compound  space group  case  method  lattice thermal conductivity along c at 600 K by the Boltzmann equation in HSE06 [W/(m K)]
Al2MoO6  P42/mnm  temperature: 600  HSE06  4.47
SrLa2O4  Fd-3m  temperature: 600  HSE06  3.80
GaGeO3  P-31m  temperature: 600  HSE06  8.80